Computed values

According to PET-OMat-S (machine-learned potential), intermetallic V₅Pt (Cmmm) has an enthalpy of formation of -0.28 eV atom⁻¹.
According to DFT-r2SCAN, ordered Al₀.₅Ga₀.₅Te (P4/nmm) (4 + 4 superlattice) has an enthalpy of formation of -0.23 eV atom⁻¹.
At the PET-OMAD-S (machine-learned potential) level, YPtSiGe (Amm2) (1 + 1 superlattice) shows an enthalpy of formation of -0.94 eV atom⁻¹.
According to SG4, K₂AlInSb₂ (potassium aluminum indium antimonide) (Cm) (3 + 3 superlattice) (remark: doubtful: it includes the strain energy of another functional's geometry) has an enthalpy of formation of -0.24 eV atom⁻¹.
According to OFR2, intermetallic BaMg₂Pt (Cmcm) (remark: doubtful: it includes the strain energy of another functional's geometry) has an enthalpy of formation of -0.59 eV atom⁻¹.
At the DFT-PBEsol level, ordered Hf₀.₅Ti₀.₅Ag (Pmm2) (3 + 3 superlattice) shows an enthalpy of formation of -0.10 eV atom⁻¹.
According to LAK, Zr2Ti2Mn3Rh (P4mm) (2 + 2 superlattice) (remark: doubtful: it includes the strain energy of another functional's geometry) has an enthalpy of formation of -0.21 eV atom⁻¹.
According to DFT-HSE06, KBrF (I4/mmm) has an enthalpy of formation of -1.89 eV atom⁻¹.
At the PET-OMat-S (machine-learned potential) level, intermetallic HfScNb₂ (Cmm2) shows an enthalpy of formation of 0.12 eV atom⁻¹.
At the DFT-HSE06 level, intermetallic Co₃Ni₃Pt₂ (Pmmm) (1 + 1 superlattice) (remark: doubtful: it includes the strain energy of another functional's geometry) shows an enthalpy of formation of -0.27 eV atom⁻¹.
According to DFT (LDA), CoCuNiSi₃ (cobalt copper nickel silicide) (R3m) (remark: doubtful: it includes the strain energy of another functional's geometry) has an enthalpy of formation of -0.34 eV atom⁻¹.
According to OFR2, Zr2TaBi (P4/mmm) has an enthalpy of formation of -0.18 eV atom⁻¹.
At the DFT-r2SCAN level, intermetallic Mn₂CoIrPt₄ (P4/mmm) (1 + 1 superlattice) (remark: doubtful: the cell isn't fully relaxed) shows an enthalpy of formation of -0.38 eV atom⁻¹.
At the DFT-HSE06 level, intermetallic Pd₂AlCu (Pmmm) (3 + 3 superlattice) shows an enthalpy of formation of -0.71 eV atom⁻¹.
According to DFT-PBEsol, Cd2TeSSe4 (C2/m) (2 + 2 superlattice) has an enthalpy of formation of -0.14 eV atom⁻¹.
At the vdW-DF-cx level, Ba4SbBiO (I4mm) (remark: doubtful: it includes the strain energy of another functional's geometry) shows an enthalpy of formation of -1.71 eV atom⁻¹.
According to DFT (LDA), matlockite-type BaFI has an enthalpy of formation of -3.39 eV atom⁻¹.
At the MACE-MPA-0 (machine-learned potential) level, intermetallic AgIn (Pnma) shows an enthalpy of formation of -0.03 eV atom⁻¹.
According to RPA@r2SCAN, TiTaV₂Ge₂ (titanium tantalum vanadium germanide) (P4mm) has an enthalpy of formation of -0.52 eV atom⁻¹.
At the DFT-HSE06 level, ZrSnGe₂O₈ (Cmmm) (1 + 1 superlattice) shows an enthalpy of formation of -2.12 eV atom⁻¹.
At the SevenNet-l3i5 (machine-learned potential) level, Eu₄Bi₂O (europium bismuth oxide) (I4/mmm) shows an enthalpy of formation of -1.47 eV atom⁻¹.
At the DFT-PBEsol level, intermetallic Fe₃Pt₄Ni (I4/mmm) shows an enthalpy of formation of -0.20 eV atom⁻¹.
According to DFT-HSE06, CaMgLa2Ga8 (P-4m2) (1 + 1 superlattice) has an enthalpy of formation of -0.44 eV atom⁻¹.
At the vdW-DF-cx level, YLuTa₂S₈ (yttrium lutetium tantalum sulfide) (P2/m) (2 + 2 superlattice) (remark: doubtful: it includes the strain energy of another functional's geometry) shows an enthalpy of formation of -1.57 eV atom⁻¹.
At the DFT-r2SCAN level, In₃Ga₃P₄As₂ (C222) (2 + 2 superlattice) shows an enthalpy of formation of -0.41 eV atom⁻¹.
At the DFT-HSE06 level, LaBr₂I (P2₁/m) shows an enthalpy of formation of -2.14 eV atom⁻¹.
According to SevenNet-0 (machine-learned potential), ordered Sc₀.₅In₀.₅N (Pmm2) (3 + 3 superlattice) has an enthalpy of formation of -0.82 eV atom⁻¹.
According to DFT-HSE06, SrMg₂As₂ (strontium magnesium arsenide) (I4/mmm) has an enthalpy of formation of -0.98 eV atom⁻¹.
At the DFT (LDA) level, ordered Ta₀.₅Nb₀.₅As₂ (P2/m) (1 + 1 superlattice) (remark: doubtful: it includes the strain energy of another functional's geometry) shows an enthalpy of formation of -0.55 eV atom⁻¹.
At the DFT-PBEsol level, SrCaMgPAs (Cmc2₁) shows an enthalpy of formation of -1.09 eV atom⁻¹.
According to BEEF-vdW, intermetallic RhAl₂Cu₂ (P4/m) (1 + 1 superlattice) has an enthalpy of formation of -0.42 eV atom⁻¹.
At the DFT-HSE06 level, KAlSb (potassium aluminum antimonide) (C2/m) shows an enthalpy of formation of -0.39 eV atom⁻¹.